Formula & Symmetry & Method & E_above_hull [meV atom⁻¹] & E_coh [eV atom⁻¹] & Theoretical density [g/cm^3] & Spin-orbit-corrected formation energy per atom [eV atom⁻¹] \\
\hline
K8HI4Br3 & #166 & r2SCAN+rVV10 & 26 & 2.85 & 2.92 & -1.593 \\
RbTl3Ce2S6 & #12 & r2SCAN+rVV10 & 65 & 4.28 & 5.70 & -1.323 \\